Calculated properties

[r2SCAN+U+rVV10] K3CrI3Cl2 (space group C2/c): density = 3.38 g/cm³, energy above competing phases = 116 meV/atom
[DFT (r2SCAN)] K2MnP (space group P4/nmm): density = 1.77 g/cm³, energy above competing phases = 39 meV/atom, cohesive energy = 2.56 eV/atom, states at Fermi level = 0.43 per eV per atom
[DFT (r2SCAN)] orthorhombic Mn₂Fe₄AlS₈ (space group Amm2): density = 3.36 g/cm³, energy above competing phases = 72 meV/atom, cohesive energy = 4.24 eV/atom, states at Fermi level = 0.39 per eV per atom
[DFT-PBE] Mn2CoZnC (space group P4/mmm): density = 7.38 g/cm³, energy above competing phases = 35 meV/atom, cohesive energy = 4.39 eV/atom, states at Fermi level = 0.77 per eV per atom
[DFT (r2SCAN)] orthorhombic CsKBe₂O₃ (space group Fmm2): density = 3.46 g/cm³, energy above competing phases = 35 meV/atom, cohesive energy = 4.78 eV/atom
[r2SCAN+U] monoclinic molybdic oxide (space group Cm), ISPIN = 1: density = 4.35 g/cm³; vs experiment: MoO3 (orthorhombic, Pnma): density = 4.69 g/cm³
[DFT (r2SCAN)] monoclinic AgZn₂InS₄ (space group Pc): density = 4.56 g/cm³, energy above competing phases = 10 meV/atom, cohesive energy = 3.27 eV/atom
[DFT (r2SCAN)] monoclinic RbKFe₂Se₄ (space group C2): density = 3.92 g/cm³, energy above competing phases = 2 meV/atom, cohesive energy = 3.57 eV/atom
[DFT (r2SCAN)] hexagonal Cs₃FeO₃ (space group P6̄2m): density = 4.70 g/cm³, energy above competing phases = 92 meV/atom, cohesive energy = 3.64 eV/atom
[DFT-PBE] cubic BaNbO₃: density = 6.60 g/cm³, energy above competing phases = -30 meV/atom, cohesive energy = 6.49 eV/atom, states at Fermi level = 0.26 per eV per atom
[DFT (r2SCAN)] tetragonal TlAuCl₂ (space group I4/mcm): density = 6.91 g/cm³, energy above competing phases = 20 meV/atom, cohesive energy = 2.78 eV/atom
[r2SCAN+U] Cs4Ni3F10 (space group Cmce): density = 4.89 g/cm³, energy above competing phases = -4 meV/atom
[DFT (r2SCAN)] rhombohedral AgMnO₃ (space group R3̄): density = 6.28 g/cm³, energy above competing phases = 42 meV/atom, cohesive energy = 4.15 eV/atom, states at Fermi level = 0.38 per eV per atom
[DFT (r2SCAN)] trigonal nickel dihydroxide (space group P3̄m1): density = 4.01 g/cm³, energy above competing phases = 5 meV/atom, cohesive energy = 4.10 eV/atom; vs experiment: density = 3.97 g/cm³ (β)
[r2SCAN+rVV10] cubic perovskite CsYbF₃: density = 6.35 g/cm³, energy above competing phases = -4 meV/atom, cohesive energy = 4.77 eV/atom
[DFT (r2SCAN)] cubic Co₃Ga (space group Fm3̄m): density = 8.96 g/cm³, energy above competing phases = 11 meV/atom, cohesive energy = 4.34 eV/atom, states at Fermi level = 0.76 per eV per atom
[r2SCAN+rVV10] hexagonal MoSi₂N₄ (space group P6₃/mmc): density = 4.85 g/cm³, cohesive energy = 6.14 eV/atom
[r2SCAN+rVV10] LiCdP (space group P63mc): density = 4.47 g/cm³, energy above competing phases = 65 meV/atom, cohesive energy = 2.66 eV/atom
[r2SCAN+rVV10] CuTaMo2S6 (space group P63/mcm): density = 6.19 g/cm³, energy above competing phases = 18 meV/atom, cohesive energy = 5.26 eV/atom
[DFT (r2SCAN)] monoclinic SrAlSbTe₄ (space group C2/m): density = 4.71 g/cm³, energy above competing phases = 57 meV/atom, cohesive energy = 3.22 eV/atom
[r2SCAN+rVV10] KNi2S2 (space group I4/mmm): density = 4.15 g/cm³, energy above competing phases = 32 meV/atom, cohesive energy = 4.13 eV/atom, states at Fermi level = 0.58 per eV per atom
[DFT (r2SCAN)] rhombohedral Ca₈Au₃ (space group R3̄m): density = 3.83 g/cm³, cohesive energy = 2.90 eV/atom
[DFT (r2SCAN)] orthorhombic ReFeB (space group Pnma): density = 13.57 g/cm³, energy above competing phases = 55 meV/atom, cohesive energy = 6.34 eV/atom, states at Fermi level = 0.44 per eV per atom
[DFT-PBE] Mg7Bi (space group P-6m2): density = 3.29 g/cm³, energy above competing phases = 31 meV/atom, cohesive energy = 1.67 eV/atom, states at Fermi level = 0.43 per eV per atom
[r2SCAN+U] Y2BeNiO6 (space group Fm-3m): density = 6.02 g/cm³
[DFT-PBE] phase III anhydrous sodium sulfate: density = 2.58 g/cm³, energy above competing phases = 4 meV/atom, cohesive energy = 4.32 eV/atom; vs experiment: density = 2.697 g/cm³ (III, 298 K); Na2SO4 (Fddd): cohesive energy = 2877.2 kJ/mol (298 K)
[r2SCAN+U] rhombohedral RbMn₂F₆ (space group R3̄m): density = 3.52 g/cm³, energy above competing phases = 33 meV/atom, states at Fermi level = 0.17 per eV per atom
[DFT (r2SCAN)] Y3Pt2Ga9 (space group Immm): density = 8.33 g/cm³, cohesive energy = 4.28 eV/atom, states at Fermi level = 0.28 per eV per atom
[DFT (r2SCAN)] tetragonal Cs₅Al₂F₁₁ (space group P4mm): density = 4.43 g/cm³, energy above competing phases = 73 meV/atom, cohesive energy = 4.51 eV/atom
[DFT (r2SCAN)] tetragonal AlGeSbO₆ (space group P4₂nm): density = 5.93 g/cm³, energy above competing phases = -16 meV/atom, cohesive energy = 5.17 eV/atom
[DFT (r2SCAN)] tetragonal perovskite potassium trifluorochromate(II): density = 3.37 g/cm³, cohesive energy = 4.27 eV/atom
[DFT-PBE] NbGa3 (space group I4/mmm): density = 7.79 g/cm³, energy above competing phases = -19 meV/atom, cohesive energy = 4.02 eV/atom, states at Fermi level = 0.18 per eV per atom